Calculated properties

We ran DFT (PBEsol) on CuNiAuZn in #216 and found that its V/N is 13.1 Å³ per atom.

We ran DFT (PBE) on ZrTiO₄ in #119 and found that its V/N is 13.2 Å³ per atom.

When VMoC₂ in #123 is calculated with PET-MAD-S 1.6 (machine-learned potential), the V/N is 9.7 Å³ per atom.

When MnFe2Co8Ni in Cmm2 (-2.4% biaxial strain in the (001) plane) is calculated with DFT (PBE), the V/N is 11.0 Å³ per atom.